Simulation summary

Q: What does r²SCAN+rVV10 give for Cs2LuP2S7 [No. 5]?
A: The electron mass (along b) is 0.46 m_e, the electron mass (at 3° from c) is 3.0 m_e and the electron mass (at 3° from the normal to the bc plane) is 3.2 m_e.

Task: estimate the r²SCAN+rVV10 result for YBiTe3 [R3m].
Answer: electron mass (in the ab plane) 0.76 m_e and electron mass (along c) 0.96 m_e

Q: What does r2SCAN meta-GGA give for SrBiNbO6 [No. 163]?
A: The electron mass (in the ab plane) is 0.52 m_e.

Q: What does r²SCAN+rVV10 give for ScOBr [No. 59]?
A: The electron mass (along b) is 0.80 m_e and the electron mass (along a) is 2.2 m_e.